## reaction Ni(iPr-dad)2* → Ni(CH3CH(CH3)NCHCHNC(CH3)CH3)(iPr-dad)* + H* on Ni/Si-terminated NiSi(111) precovered with 2.6 H per nm², 1.54 nm² cell, iPr-dad: 1,4-diisopropyl-1,4-diazabutadiene
harmonic transition-state theory on optB88-vdW//rev-vdW-DF2 results
remark: the same calculation in rev-vdW-DF2 missed its lab check on clean surfaces' barriers; may be too fast, as any rise to the separated fragments isn't counted
log10 of the forward rate constant in s⁻¹ at 200 °C: 8.9
log10 of the forward rate constant in s⁻¹ at 300 °C: 9.6
log10 of the forward rate constant in s⁻¹ at 400 °C: 10.0

## α-quartz SiO2, F–S complex (FO–SO), net spin 1 μB at charge 0 and 0 μB at charge -1, in a metastable form at charge -1
DD-r2SCAN results
remark: one charge is never the lowest (negative U); such barriers missed their lab check, and real ones can be far lower
Eb,n (classical, CC diagram, q = 0 before capture): 0.67 eV
electron capture barrier from Marcus theory (initial charge state 0): 0.05 eV

## bixbyite In2O3 (space group Ia-3), Sn–vacancy complex (SnIn–VO), on the In site with 6 O neighbours at a mean 2.19 Å, net spin 0 μB at charge +3 and 1 μB at charge +2
r2SCAN results
remark: one charge is never the lowest (negative U); the pair isn't bound at some charges; from an extrapolated curve; such barriers missed their lab check, and real ones can be far lower
Eb,n (classical, CC diagram, q = +3 before capture): 0.00 eV
electron capture barrier from Marcus theory (initial charge state +3): 0.01 eV

## surface dissociation step SiHCl* + * → SiH* + Cl* on Si/Ti-terminated Ti5Si3(0001)
harmonic transition-state theory on optB88-vdW//rev-vdW-DF2 results
remark: the same calculation in rev-vdW-DF2 missed its lab check on barriers; the program warned about an electronic state; no saddle, and the path may rise further
log10 of the forward rate constant in s⁻¹ at 200 °C: 11.7
log10 of the forward rate constant in s⁻¹ at 300 °C: 11.9
log10 of the forward rate constant in s⁻¹ at 400 °C: 12.1
lg(k_rev/s⁻¹) at 300 °C, site-normalised, unit coverages: 2.5

## amorphous HfO2 surface with 6.7 nm⁻² OH, modified by OH→Cl replacement at 5.0 nm⁻², recoil ejection of HfCl from the surface, kick along the outward normal to the group HfCl as a whole, which has 3 Hf-O and 2 Hf-Cl bonds to the surface and whose Hf lies 2.36 Å below the highest atom, 1.19 nm² cell at 0 K, one trajectory after a recoil of 13.25 eV, the departing fragment being the kicked atoms with any ligands that hung on them, less any that have broken away
r2SCAN molecular dynamics results
remark: may be off, as the trajectory didn't conserve energy well; a learned potential made the glass
surface-normal kinetic energy of the escaping fragment at 200.73 fs: 0.88 eV
surface-normal kinetic energy of the escaping fragment at 265.23 fs: 0.55 eV

## amorphous Ga-Zn oxide (Ga:Zn = 5:1), Ga atom (neighbours O at 1.81, 1.85, 1.85 and 1.94 Å; nearest metal Ga at 2.83 Å; 2.6 Å from the defect) at interstitial H (charge +1; as a hydroxyl; nearest metals Ga at 2.5 Å, Ga at 2.6 Å, Ga at 3.1 Å, Ga at 3.4 Å and Ga at 3.5 Å)
HSE06 on r2SCAN geometries results
remark: such values missed their lab check; a learned potential made the glass
⁷¹Ga quadrupole coupling constant (C_Q): -25.0 MHz
EFG asymmetry parameter η: 0.65

## clean C(100)-(2×1) diamond with symmetric dimers, etch step CHF3(g) → CF2 (near the surface, with no covalent bond to it) + F (on 1 C) + H (on 1 C) (CHF3 breaking its C-F bond), 1.01 nm² cell
transition-state theory on HSE06-D3(BJ)//r2SCAN+rVV10 results
remark: not checked against measurements; other bonds change too; r2SCAN+rVV10's magnetism here may be an artefact
log10 of the elementary-step rate per free surface site in s⁻¹ from the gas at p = 1 Torr and T = 25 °C: -25.4
log10 of the elementary-step rate per free surface site in s⁻¹ from the gas at p = 1 Torr and T = 250 °C: -13.7
log10 of the elementary-step rate per free surface site in s⁻¹ from the gas at p = 1 Torr and T = 600 °C: -7.3
log10 of the rate constant in s⁻¹ for passage from the adsorbed state through the TS at 25 °C: -17.3
log10 of the rate constant in s⁻¹ for passage from the adsorbed state through the TS at 250 °C: -4.8

## Ti diffusion along the coincidence interface of Ru(0001) with Ta-terminated WC-type TaN(0001), matched at 16:13 surface cells, rotated by 13.9°, TaN strained by 2.2% and 2.2%
PBEsol results
remark: the same calculation in r2SCAN missed its lab check; an idealized interface
energy barrier for migration along [2-1-10] of the pair formed by Ti on a Ru site and a Ru vacancy: 2.45 eV
energy barrier for migration along [01-10] of the pair formed by Ti on a Ru site and a Ru vacancy: 2.45 eV

## A-La2O3, Al substituting for La (AlLa), charge +1, C1 but nearly Cs symmetry, local vibrational mode: the 3rd highest of 4, mostly of atoms other than the defect's Al
HSE06 at r2SCAN's lattice results
remark: its lab check passed, but had no case like this
harmonic wavenumber: 664 1/cm

## the reaction Mo((CH3)3CN)2(N(CH3)2)2* + H* → Mo((CH3)3CN)2(N(CH3)2)* + HN(CH3)2* on Si-terminated hexagonal MoSi2(10-11)
harmonic transition-state theory on optB88-vdW//rev-vdW-DF2 results
remark: the same calculation in rev-vdW-DF2 missed its lab check on barriers; a much lower path may exist; only an estimate, as no saddle converged
200 °C forward rate constant per site at unit coverages, log10(k/s⁻¹): -4.4
300 °C forward rate constant per site at unit coverages, log10(k/s⁻¹): -1.4
400 °C forward rate constant per site at unit coverages, log10(k/s⁻¹): 0.7
lg(k_rev/s⁻¹) at 300 °C, site-normalised, unit coverages: -13.4

## clean Ta(110) surface, C atom (bonded to 2 O and C, and to Ta of the surface) of intact adsorbed acetic acid, coverage 0.81 per nm²
r2SCAN ΔSCF on r2SCAN+rVV10 geometries results
remark: not checked against measurements; at best metastable, as a reacted form is lower
vacuum-referenced C 1s binding-energy shift (work function of the adsorbate-free surface added) vs. gas-phase AcOH (C bonded to 2 O and C): -3.25 eV
initial-state part of the C 1s XPS chemical shift relative to carbon with 2 O and one C as bonded neighbors in AcOH vapor (work function of the surface before adsorption added): 0.85 eV
C 1s binding-energy shift due to final-state screening (relative to C with bonds to 2 O and C in AcOH vapour, after adding the adsorbate-free surface's work function): -4.10 eV

## In-Ga-Zn oxide (amorphous, 10:1:1 metal atomic ratio), In atom (bonded to 6 O; to 5 O without the defect; 2.68 Å from the defect) at interstitial H (charge -1; as a hydroxyl; nearest metals In at 2.7 Å, In at 2.8 Å, In at 2.8 Å, In at 3.0 Å and In at 3.0 Å)
LAK on r2SCAN geometries results
remark: such values missed their lab check, which had only other elements; a learned potential made the glass; metals trap two of the electrons, and in HSE06 such forms are almost never as stable as charge +1; includes a lasting rearrangement of the glass
¹¹⁵In nuclear quadrupole coupling constant (C_Q): 229 MHz

## transition state of the gas-phase ligand exchange MoCp2Cl2 + AlCl3 → MoCpCl3 + AlCpCl2, singlet path, step 2 of 2
ωB97X-D3(BJ) results
remark: spin-contaminated
imag. freq. (abs. value): 74 1/cm
internuclear distance R(Mo–Cl) of the additional bond between the two reactant fragments: 3.26 Å
Mayer bond order of the additional Mo–Cl bond between the two reactants: 0.18
Hirshfeld partial charge summed over the first reactant's atoms: 0.15 e
absolute net spin population of the first-reactant fragment: 0.04

## In-Ga-Zn oxide (amorphous, 3:1:1 metal atomic ratio), O atom (bonded to 3 In and 1 Ga; to 2 In and 1 Ga without the defect; 2.31 Å from the defect) at an O vacancy (charge +2; the missing O was bonded to 2 In and 1 Ga; nearest metals Ga at 1.8 Å, In at 2.0 Å, In at 2.5 Å, In at 3.4 Å and Zn at 3.5 Å)
HSE06 on r2SCAN geometries results
remark: such values missed their lab check; a learned potential made the glass; includes a lasting rearrangement of the glass
¹⁷O quadrupolar coupling constant C_Q: 1.90 MHz

## gas-phase dissociation TiCpBr2 → TiBr2 + Cp
CCSD(T)//ωB97X-D3(BJ) results
remark: not checked against measurements; some of this molecule's thresholds have a large triples correction
bond dissociation energy at 0 K: 4.28 eV

## bare β-Si3N4(0001), surface Si atom (bonded to H and 3 N; 0.2 Å below the adsorbate-free surface's top heavy atom) beside reacted H2 (split into H (on N) and H (on Si)), coverage 0.67 per nm²
r2SCAN ΔSCF on r2SCAN+rVV10 geometries results
remark: its lab check passed, but had no case like this; the surface is metastable, as it has a lower form; other products may be lower
BE(Si 2p3/2) relative to E_vac of the surface prior to adsorption (single-line experimental calibration): 106.06 eV
EB(Si 2p3/2) − EB(substrate Si 2p3/2): -0.75 eV
initial-state contribution to the Si 2p3/2 core-level shift relative to the substrate peak: -0.87 eV
final-state component of the Si 2p3/2 CLS (referenced to the substrate line): 0.12 eV